First-principles data

crystal & space group & system & functional & remark & result \\
\hline
Si-site vacancy at the Hf/Si-terminated surface of the CuAl$_2$-type Hf$_2$Si(211) slab & - & ideal cut, lowest-energy termination & RPBE & not checked against measurements; this ideal face wouldn't be stable in equilibrium & effective formation energy, measured from the perfectly stoichiometric bulk crystal at 300 °C 0.94 eV \\
ZrAl & Cmcm & Zr on Al's site paired with one Al vacancy & DFT (r2SCAN) & this method missed its lab check on diffusion in compounds; uses lower magnetic states in which it wasn't relaxed & effective formation energy at 300 °C and exact stoichiometry 3.19 eV \\
La-site vacancy at the Si-terminated surface of the ThSi$_2$-type LaSi$_2$(001) slab & - & ideal cut, lowest-energy termination & DFT (PBEsol) & not checked against measurements; its lowest form is 2 × Si vacancy plus Si on La's site plus Si adatom; this ideal face wouldn't be stable in equilibrium & effective formation energy, measured from the perfectly stoichiometric bulk crystal at 300 °C -1.24 eV \\
LiAl$_3$ & Pm-3m, no. 221 & native Al interstitial & DFT (r2SCAN) & not checked against measurements; its lowest form is Al on Li's site plus Li interstitial & effective formation energy at 300 °C and exact stoichiometry 2.36 eV; complex binding energy for Al on Li's site and Li interstitial (> 0 is attractive) 0.03 eV \\
HfAl$_3$ & I4/mmm, no. 139 & substitutional Hf on the Al sublattice paired with a single Al vacancy, D022 structure & DFT (PBEsol) & the same calculation in r2SCAN missed its lab check on diffusion in compounds; its lowest form is Hf vacancy plus 2 × Hf on Al's site & effective formation energy at 300 °C and exact stoichiometry 2.63 eV \\
Al$_3$Zr$_4$ & P6/mmm, no. 191 & V_Zr-V_Al divacancy & DFT (r2SCAN) & this method missed its lab check on diffusion in compounds; uses lower magnetic states in which it wasn't relaxed & effective formation energy at 300 °C and exact stoichiometry 4.18 eV \\
vacancy formed by removing one surface Al atom from Al-terminated C2/m CuAl(11-1) & - & top atoms shifted to the lowest form found in the cut's own cell, cell with β = 125° & DFT (r2SCAN) & not checked against measurements; its lowest form is Al vacancy plus Al on Cu's site plus Cu on Al's site; another, rearranged cut of this plane is lower; this form of the face wouldn't be stable in equilibrium & effective formation energy, measured from the perfectly stoichiometric bulk crystal at 300 °C 0.40 eV \\
ScAl & Pm-3m & Sc on Al's site paired with one Al vacancy & DFT (r2SCAN) & this method missed its lab check on diffusion in compounds; uses lower magnetic states in which it wasn't relaxed & effective formation energy at 300 °C and exact stoichiometry 1.76 eV \\
the Rh adatom on Rh/Si-terminated MnP-type RhSi(101) & - & top atoms shifted to the lowest form found in the cut's own cell & RPBE & not checked against measurements & effective formation energy, measured from the perfectly stoichiometric bulk crystal at 300 °C 0.98 eV \\
silicon vacancy on the silicon-terminated (111) face of RuSi in the CsCl structure & - & ideal cut, lowest-energy termination & DFT (PBEsol) & not checked against measurements; this ideal face wouldn't be stable in equilibrium & effective formation energy, measured from the perfectly stoichiometric bulk crystal at 300 °C 1.64 eV \\
CaAl$_4$ & I4/mmm, no. 139 & missing Al atom & RPBE & the same calculation in r2SCAN missed its lab check on diffusion in compounds & effective formation energy at 300 °C and exact stoichiometry 0.60 eV \\
AlOs & Pm-3m, no. 221 & substitutional Os on the Al sublattice paired with a single Al vacancy & RPBE & the same calculation in r2SCAN missed its lab check on diffusion in compounds; its lowest form is Os vacancy plus 2 × Os on Al's site; uses lower magnetic states in which it wasn't relaxed & effective formation energy at 300 °C and exact stoichiometry 2.04 eV \\
NiAl$_3$ & Pnma, no. 62 & substitutional Ni on the Al sublattice paired with a single Al vacancy & DFT (r2SCAN) & this method missed its lab check on diffusion in compounds; its lowest form is Ni vacancy plus 2 × Ni on Al's site & effective formation energy at 300 °C and exact stoichiometry 2.46 eV \\
single Si vacancy at the Si-terminated (010) surface of C49 TiSi$_2$ & - & ideal cut, lowest-energy termination & DFT (r2SCAN) & not checked against measurements; this ideal face wouldn't be stable in equilibrium & effective formation energy, measured from the perfectly stoichiometric bulk crystal at 300 °C 0.27 eV \\
RhAl & Pm-3m & Al vacancy & DFT (r2SCAN) & this method missed its lab check on diffusion in compounds & effective formation energy at 300 °C and exact stoichiometry 0.84 eV \\
LuAl$_2$ & Fd-3m, no. 227 & missing Lu atom & DFT (r2SCAN) & this method missed its lab check on diffusion in compounds & effective formation energy at 300 °C and exact stoichiometry 1.91 eV \\